Calculated properties

At the DFT (r2SCAN) level, NiPtS2 in #98 shows a volume per atom of 17.2 Å³/atom.

At the DFT-PBEsol level, ordered VTa0.5Nb0.5O4 in #71 shows a volume per atom of 10.8 Å³/atom.

According to DFT (r2SCAN), KClF6 in R-3 has a volume per atom of 13.8 Å³/atom.

According to PET-OMat-S (machine-learned potential), FePt2 in #141 has a volume per atom of 14.6 Å³/atom.

According to PET-MAD-S 1.6 (machine-learned potential), Sr2PoS in #123 has a volume per atom of 33.8 Å³/atom.

At the DFT-PBEsol level, Au3Al2 in #62 shows a volume per atom of 17.4 Å³/atom.

According to PET-OMat-S (machine-learned potential), Mn7P4 in #187 has a volume per atom of 11.9 Å³/atom.

According to hybrid DFT (HSE06), Co2AuAgSn4 in C2/m has a volume per atom of 19.3 Å³/atom.

At the SevenNet-l3i5 (machine-learned potential) level, UCoAl in #189 shows a volume per atom of 16.6 Å³/atom.

According to PET-OMat-S (machine-learned potential), CoPtNi2Al2 in #99 has a volume per atom of 12.4 Å³/atom.

At the DFT (r2SCAN) level, Cd6SnO8 in Fm-3m shows a volume per atom of 13.9 Å³/atom.

At the PET-OMat-S (machine-learned potential) level, Ir4Ni5 in #139 shows a volume per atom of 12.6 Å³/atom.

According to BEEF-vdW, Li2Al2Se3S in C2 has a volume per atom of 22.7 Å³/atom.

At the PET-OMat-S+D3(BJ) (machine-learned potential) level, ordered Ba2Cu2Te0.5S0.5Se2 in #2 shows a volume per atom of 25.0 Å³/atom.

At the hybrid DFT (HSE06) level, VGeO4 in #109 shows a volume per atom of 9.5 Å³/atom.

At the vdW-DF2 level, ordered Mg0.25Cd0.75S in #115 shows a volume per atom of 26.8 Å³/atom.